When Sr$_{2}$FePbO$_{6}$ in I4/m, no. 87 is calculated with LDA+SOC (remark: not the ground state), the net magnetic moment μ is 0.31 μ_B/atom. In experiments on YCo2 (amorphous), the saturation moment per atom is 1.07 μB (per Co atom, extrapolated to 0 K). When C15 YCo$_{2}$ is calculated with vdW-DF2, the net magnetic moment μ is 0.63 μ_B/atom. We ran r2SCAN+D3(BJ) on TaMo2Se4Te2 in P3m1 and found that its cell parameter a is 3.386 Å, its lattice parameter c is 20.89 Å, its density ρ is 7.556 g/cm³ and its average nearest-neighbor distance is 2.622 Å. We ran GGA-PBEsol on MgAg$_{2}$TeSe$_{4}$ in Imma, no. 74 (Imma configuration, 46% heteroatomic pairs) and found that its enthalpy of formation is -0.32 eV/atom. When NaF (Fm-3m) is measured, the electronic permittivity is 1.7 (table mostly at 300 K) and the refractive index is 1.328 (villiaumite, cubic, at 589 nm, approximate value). We ran GGA-PBEsol on villiaumite (sodium fluoride) and found that its relative permittivity ε$_{r}$ (electronic contribution, averaged over directions) is 1.883, its direction-averaged n(0) is 1.372 and its n$_{e}$ − n$_{o}$ is 0.000. We ran GGA-PBEsol on Ca$_{4}$TiSiO$_{8}$ in Cmmm, no. 65 (remark: doubtful) and found that its electron effective mass is 1.09 m_0. We ran SevenNet-0 (machine-learned potential) on NaRhAs in P2$_{1}$3, no. 198 and found that its atomic volume is 22.0 Å³ per atom. We ran r²SCAN on CoNiGeSi in Pm, no. 6 (-0.5% isotropic strain within the (001) plane) and found that its cell parameter a is 5.137 Å, its b is 3.268 Å, its lattice parameter c is 5.865 Å, its density ρ is 7.364 g/cm³, its average nearest-neighbor distance is 2.280 Å and its shortest Si–neighbor distance in the first coordination shell is 2.238 Å.